First-principles data

Crystal; Symmetry; System; Theory; Remark; Result
HfS2; R-3m; F on S's site, site 6c at 0 0 0.21; r2SCAN+rVV10 with HSE06 band edges; -; "ε(+1/0) − Ev 1.80 eV; donor ionization energy (+1/0) 0.02 eV"
RhPSe; P213, no. 198; Br_Se; DFT-HSE06; further charges may be stable; "ε(+1/0) − Ev 1.83 eV; donor ionization energy (+1/0) 0.02 eV"
C10H6N2O4; P-1; N vacancy, site 2i at 0.42 0.03 0.19; DD-RSH-CAM; -; "ε(+1/0) − Ev 0.55 eV; donor ionization energy (+1/0) 3.52 eV; acceptor ionization energy (0/-1) 3.29 eV; Ec − ε(0/-1) 0.77 eV"
Ba2HfSe2S2; I4/mmm; Tb on Ba's site; r2SCAN+rVV10 with HSE06 band edges; 4f levels left out; "ε(+1/0) − Ev 1.40 eV; donor ionization energy (+1/0) 0.01 eV"